With r²SCAN, we obtain for Zr₃ZnGa₃ (C2/m) (remark: metallic, and in good metals electrons carry most of the heat) a Pugh's ratio B/G of 1.57, a longitudinal speed of sound of 5.64 km s⁻¹, a transverse sound velocity of 3.31 km s⁻¹, a vm of 3.67 km s⁻¹, a Debye characteristic temperature of 414 K and a κph,min of 0.98 W/mK.

Calculations on Sr2YNpO6 (P21/c) with r²SCAN yield a nearest-neighbour bond length d(Np–O) of 2.13 angstrom, a nearest-neighbour bond length d(Y–O) of 2.26 angstrom and a nearest-neighbour bond length d(Sr–O) of 2.49 angstrom.

Calculations on Ca₂MgPd₄Sn₃ (P-4m2) with r²SCAN yield a reflectance at a wavelength of 450 nm of 45 %, a reflectance at a wavelength of 550 nm of 63 %, a reflectance at a wavelength of 633 nm of 70 % and a reflectance at a wavelength of 650 nm of 70 %.

With r²SCAN, we obtain for La₅Co₁₉ (R-3m) a theoretical band-gap energy of 0.0 eV.

With r2SCAN shifted to the HSE06 gap, we obtain for YCd3P3 (P63/mmc) an ordinary refractive index at 589 nm of 4.09 and a refractive index along the c axis at 589 nm of 4.14.

Calculations on La2NiIr4Sn3 (P-4m2) with r²SCAN yield a net magnetic moment μ of 0.0 μB/atom.

Calculations on Y₄ZnS₃ (I4/mmm) with r²SCAN yield a Bader volume averaged over Y sites of 15.9 Å3, a Bader volume averaged over Zn sites of 30.6 Å3 and a Bader volume averaged over S sites of 27.5 Å3.

With r²SCAN, we obtain for Hf₄Fe₃Ru (P4/mmm) a logarithmic volume derivative of the magnetic moment of 3.59 and a B of 169 GPa.

Calculations on SnClF (stannous chlorofluoride) (Pnma) with HSE06 yield a theoretical band-gap energy of 4.2 eV.

Calculations on Rb₃La₃ZrSe₈ (R-3m) with r2SCAN+rVV10 yield a principal component of the electric field gradient at the rubidium site of -4.57 ×10²¹ V/m², an EFG asymmetry parameter η at the Rb site of 0.07, a magnitude of e²qQ/h at the Rb site of 14.8 MHz, a max. NQR freq. (Rb) of 7.39 MHz, a principal component of the electric field gradient at the lanthanum site of 6.47 ×10²¹ V/m² and an EFG asymmetry parameter η at the La site of 0.10.

With HSE06, we obtain for BaMn2O(PO4)2 (C2) a theoretical smallest direct gap of 3.37 eV.

With r²SCAN, we obtain for Ca₂Ni₃RhGe₄ (P-4m2) a Bader volume averaged over Ca sites of 12.9 Å3, a Bader volume averaged over Ni sites of 15.2 Å3, a Bader volume averaged over Rh sites of 19.8 Å3 and a Bader volume averaged over Ge sites of 18.1 Å3.

Calculations on SrPd₂As₂ (P4/nmm) with r²SCAN yield a 4d orbital population per Pd atom (occupied states) of 9.3, an occupied Pd 4d band centre relative to EF of -3.35 eV, a 4s orbital population per As atom (occupied states) of 1.7, an occupied As 4s band centre relative to EF of -11.22 eV, a 4p orbital population per As atom (occupied states) of 3.8 and an occupied As 4p band centre relative to EF of -3.50 eV.

Calculations on LuAgSn (P-62m) with HSE06 yield a theoretical band gap in the presence of spin-orbit coupling of 0.00 eV.

With r²SCAN, we obtain for Fe2RhPt3 (Cmmm) a Fe-site μ_spin magnitude (incl. SOC) of 3.41 Bohr magnetons, a Rh-site μ_spin magnitude (incl. SOC) of 0.78 Bohr magnetons, a Pt-site μ_spin magnitude (incl. SOC) of 0.41 Bohr magnetons and a net spin moment μS from a spin-orbit calculation of 8.53 μB per formula unit.

With r²SCAN, we obtain for La₂InSn₉ (P4/mmm) a hyperbolic bandwidth of 0.00 eV and an avg. Im ε_inter for λ from 800 to 2500 nm of 103.

Calculations on CsRbIn2Br8 (I-4) with r2SCAN+rVV10 shifted to the HSE06 gap yield an ordinary refractive index at 589 nm of 1.80 and a refractive index along the c axis at 589 nm of 1.79.

Calculations on La₂MgWO₆ (P-1) with r2SCAN+U shifted to the HSE06 gap yield a static index of refraction (electronic only) of 2.24, a high-frequency dielectric constant of 5.00, a real refractive index (589 nm) of 2.30, a Δn (long-wavelength limit) of 0.048, a birefringence (λ = 589 nm) of 0.087 and a threshold energy for direct absorption of 1 per micrometer of 1.85 eV.

With r²SCAN, we obtain for InAlS3 (P61) a formation enthalpy of -1.0 eV/atom.

With r²SCAN, we obtain for BiZrO₄ (P-1) an effective mass of holes at 17° to the ac-plane normal of 3.3 m_0, a m* of holes at 17° from the c-axis of 4.6 m_0 and a mh at 15° to the (100) plane normal of 6.7 m_0.

Calculations on Sc₄TeSe₂ (Cmcm) with r²SCAN yield a principal component of the electric field gradient at the tellurium site of 12.7 ×10²¹ V/m², an EFG asymmetry parameter η at the Te site of 0.76, a principal component of the electric field gradient at the selenium site of -3.79 ×10²¹ V/m² and an EFG asymmetry parameter η at the Se site of 0.23.

Calculations on Pt5ZnTe (P4/mmm) with r²SCAN yield a N(EF) of 0.20 per eV per atom.

With r²SCAN, we obtain for MnRuP (P2₁/c) a plasma frequency of 1.72 eV, a Fermi velocity vF (rms) of 1.50 ×10⁵ m/s, a ρ·λ of 27.8 ×10⁻¹⁶ Ω m², a lowest Drude plasma frequency of 1.53 eV, a Drude plasma energy (maximum over directions) of 1.89 eV and a resistivity scaling figure of merit ρλ for the best axis of 22.7 ×10⁻¹⁶ Ω m².

Calculations on LiPuBr₅ (C2/c) with r2SCAN+rVV10 shifted to the HSE06 gap yield a static index of refraction (electronic only) of 1.99, a high-frequency dielectric constant of 3.95, a real refractive index (589 nm) of 2.30, a Δn (long-wavelength limit) of 0.106, a birefringence (λ = 589 nm) of 0.227 and a threshold energy for direct absorption of 1 per micrometer of 1.97 eV.

Calculations on Li₄Mn(BO₃)₂ (Pnnm) with r2SCAN+U yield a nearest-neighbour bond length d(B–O) of 1.36 angstrom, a nearest-neighbour bond length d(Li–O) of 1.88 angstrom and a nearest-neighbour bond length d(Mn–O) of 2.19 angstrom.

Calculations on BaLaScO₄ (I4mm) with r2SCAN shifted to the HSE06 gap yield a static index of refraction (electronic only) of 2.03, a high-frequency dielectric constant of 4.13, a real refractive index (589 nm) of 2.07, a Δn (long-wavelength limit) of 0.051, a birefringence (λ = 589 nm) of 0.053 and an Abbe's number of 36.

With r2SCAN+rVV10, we obtain for C₇H₅ClN₄ (P-1) a 3p orbital population per Cl atom (occupied states) of 5.1 and a chlorine 3p band centre (filled states only, valence band top at zero) of -3.17 eV.

Calculations on CaMgPd₂ (P4/mmm) with r²SCAN yield a CIE 1976 lightness of 84, an a* of 1, a CIELAB b* (+ yellow, − blue) of 11 and a metric chroma C*ab of 11.

Calculations on fluorite-type PtSn₂ with r²SCAN yield a Bader volume averaged over Pt sites of 24.8 Å3 and a Bader volume averaged over Sn sites of 21.6 Å3.

With r²SCAN, we obtain for La₂AuZn₃Al₄ (P-4m2) a nearest-neighbour bond length d(Zn–Al) of 2.53 angstrom, a nearest-neighbour bond length d(Au–Al) of 2.57 angstrom and a nearest-neighbour bond length d(La–Zn) of 3.30 angstrom.

With r2SCAN+U, we obtain for Ba2CoRhO6 (I4/mmm) a logarithmic volume derivative of the magnetic moment of 0.02 and a B of 143 GPa.

With r2SCAN shifted to the HSE06 gap, we obtain for CaMg6ZnO8 (P4/mmm) an ordinary refractive index at 589 nm of 1.80 and a refractive index along the c axis at 589 nm of 1.78.